{"formula": "49.3Ta2O5–28.4TiO2–22.4ZrO2 glass (mol%)", "xc": "r²SCAN", "remark": "a learned potential made the glass", "static dielectric constant": 20.3}
{"formula": "Ga2O3 glass", "xc": "r²SCAN", "remark": "a learned potential made the glass", "static dielectric constant": 11.3}
{"formula": "70.1HfO2–23.4Nb2O5–6.5Y2O3 glass (mol%)", "xc": "r²SCAN", "remark": "a learned potential made the glass", "static dielectric constant": 21.6}
{"formula": "amorphous Si15Se50S35", "xc": "r²SCAN", "remark": "a learned potential made the glass", "static dielectric constant": 5.53}
{"formula": "88.3ZnO–11.7Ga2O3 glass (mol%)", "xc": "r²SCAN", "remark": "a learned potential made the glass", "static dielectric constant": 12.2}
{"formula": "amorphous Si51Y25La18Zr6 oxide", "xc": "r²SCAN", "remark": "a learned potential made the glass", "static dielectric constant": 12.1}
{"formula": "amorphous Si55Al20B15Ca10 oxide", "xc": "r²SCAN", "remark": "a learned potential made the glass", "static dielectric constant": 5.71}
{"formula": "amorphous Si41B34Ca25 oxide", "xc": "r²SCAN", "remark": "a learned potential made the glass", "static dielectric constant": 6.23}
{"formula": "Ga20Si16Ge14S50 glass", "xc": "r²SCAN", "remark": "a learned potential made the glass", "static dielectric constant": 11.9}
{"formula": "33.3La2O3–66.7TiO2 glass (mol%)", "xc": "r²SCAN", "remark": "a learned potential made the glass", "static dielectric constant": 23.9}
{"formula": "Hf0.5Si0.5O0.8N0.8 glass", "xc": "r²SCAN", "remark": "a learned potential made the glass", "static dielectric constant": 14.5}
{"formula": "83SiO2–7.6B2O3–4.7Al2O3–4.7Y2O3 glass (mol%)", "xc": "r²SCAN", "remark": "a learned potential made the glass", "static dielectric constant": 4.66}
{"formula": "amorphous Hf90Al10 oxynitride with 50% N", "xc": "r²SCAN", "remark": "a learned potential made the glass", "static dielectric constant": 24.3}
{"formula": "63.9Ga2O3–36.1ZnO glass (mol%)", "xc": "r²SCAN", "remark": "a learned potential made the glass", "static dielectric constant": 12.0}
{"formula": "57.5In2O3–33.1ZnO–9.4SnO2 glass (mol%)", "xc": "r²SCAN", "remark": "a learned potential made the glass", "static dielectric constant": 15.3}
{"formula": "Si0.78B0.22O0.42N0.98 glass", "xc": "r²SCAN", "remark": "a learned potential made the glass", "static dielectric constant": 7.04}
{"formula": "Hf0.67Lu0.33O1.035N0.533 glass", "xc": "r²SCAN", "remark": "a learned potential made the glass", "static dielectric constant": 21.6}
{"formula": "34.2B2O3–65.8SiO2 glass (mol%)", "xc": "r²SCAN", "remark": "a learned potential made the glass", "static dielectric constant": 3.64}
{"formula": "As50Sb18Te32 glass", "xc": "r²SCAN", "remark": "a learned potential made the glass", "static dielectric constant": 30.6}
{"formula": "87.2HfO2–10.3SiO2–2.6Al2O3 glass (mol%)", "xc": "r²SCAN", "remark": "a learned potential made the glass", "static dielectric constant": 16.1}
{"formula": "50La2O3–37Nb2O5–13Ta2O5 glass (mol%)", "xc": "r²SCAN", "remark": "a learned potential made the glass", "static dielectric constant": 23.3}
{"formula": "Si49H33N18 glass (mass density 2.027 g cm⁻³)", "xc": "r²SCAN", "remark": "a learned potential made the glass", "static dielectric constant": 9.13}
{"formula": "70B2O3–30Na2O glass (mol%)", "xc": "r²SCAN", "remark": "a learned potential made the glass", "static dielectric constant": 5.38}
{"formula": "H50Si20C15N15 glass (mass density 1.831 g cm⁻³)", "xc": "r²SCAN", "remark": "a learned potential made the glass", "static dielectric constant": 4.85}
{"formula": "amorphous Zn51Ge29W20 oxide", "xc": "r²SCAN", "remark": "a learned potential made the glass", "static dielectric constant": 10.8}
{"formula": "90.1SiO2–5.5Na2O–4.4B2O3 glass (mol%)", "xc": "r²SCAN", "remark": "a learned potential made the glass", "static dielectric constant": 4.45}
{"formula": "amorphous Sb41S36Se23", "xc": "r²SCAN", "remark": "a learned potential made the glass", "static dielectric constant": 25.3}
{"formula": "33.3La2O3–25.4Nb2O5–41.3ZrO2 glass (mol%)", "xc": "r²SCAN", "remark": "a learned potential made the glass", "static dielectric constant": 21.7}
{"formula": "amorphous N55Si45 at 2.654 g/cm³", "xc": "r²SCAN", "remark": "a learned potential made the glass", "static dielectric constant": 8.51}
{"formula": "Ge35Te39Se26 glass", "xc": "r²SCAN", "remark": "a learned potential made the glass", "static dielectric constant": 15.5}
{"formula": "Al0.55B0.26Si0.19O1.478N0.078 glass", "xc": "r²SCAN", "remark": "a learned potential made the glass", "static dielectric constant": 6.45}
{"formula": "amorphous Ge25Se46Te29", "xc": "r²SCAN", "remark": "a learned potential made the glass", "static dielectric constant": 12.9}